Simulation summary

Mg2Pd3Pb (C2/m) | PBEsol | volume: 16.8 Å³ per atom